Crystal  Case  Theory  Remark  Result
interstitial H in amorphous In-Ga-Zn oxide (In:Ga:Zn = 1:1:2)  162-atom sample no. 2  HSE06 (relaxed in HSE06)  a learned potential made the glass; the activation energy is too high, to judge by measurements  migration energy for long-range transport measured from the global-minimum site, charge state +1 1.18 eV
FeB-type TiSi  J ⟂ [001] within the (110) surface plane, single crystal, Fuchs-Sondheimer-type diffuse surfaces with p = 0  r2SCAN + a Boltzmann size-effect model  not checked against measurements; its bulk resistivity comes from a calculation that missed its lab check  electrical resistivity as a 5 nm thin film at 295 K 48.7 μΩ-cm; electrical resistivity as a 10 nm thin film at 295 K 35.3 μΩ-cm; electrical resistivity as a 20 nm thin film at 295 K 28.0 μΩ-cm
hydroxylated (101) surface of α-cristobalite SiO2, 4.9 OH nm⁻², all single silanols  reaction Ta-O-H* + Hf(NMe2)4 → Ta-O-Hf(NMe2)3* + HNMe2 (next cycle's ligand exchange; following O-H* + TaCl5 → O-TaCl4* + HCl and then O-TaCl4* + H2O → O-TaCl3(OH)* + HCl and then O-TaCl3(OH)* + H2O → O-TaCl2(OH)2* + HCl and then O-TaCl2(OH)2* + H2O → O-TaCl(OH)3* + HCl and then O-TaCl(OH)3* + H2O → O-Ta(OH)4* + HCl; the grafted Ta is bonded to one O and one OH of the surface), slab model with a 1.63 nm² lateral cell  r2SCAN+rVV10  -  zero-point vibrational contribution to the energy of reaction, from isolated reactants to isolated products 0.05 eV
zinc blende AlN with Mg on 4.17% of the cation sites and Ta on 2.08% of the cation sites  stress-free, one quasi-random Al45Mg2TaN48 cell  DFT-PBEsol  not checked against measurements  lattice parameter a 4.400 Å